Task: estimate the ωB97M-V/C-PCM//B3LYP-D4 result for the Si–O cleavage reaction Si(CH3)3–OSiH3 + 2 HF in water (cluster model of low-k OSG) (3 additional explicit water molecules, 1 M preassociated etchant, direct pathway without adduct formation) (remark: this method missed its lab check; the change with temperature is unreliable).
Answer: lg(k/s⁻¹) per bond from Eyring theory at 80 °C and c(preassociated etchant) = 1 mol/L -3.6

Task: estimate the r2SCAN meta-GGA result for the (N_i–C_Si) defect complex in diamond cubic silicon (charge +1, Cs symmetry, local vibrational mode: the 4th highest of 5).
Answer: isotopic shift in harmonic frequency on replacing the defect's ¹⁴N with ¹⁵N -0.5 cm-1 and change in harmonic wavenumber when the defect's carbon-12 atom is replaced by carbon-13 -16.0 cm-1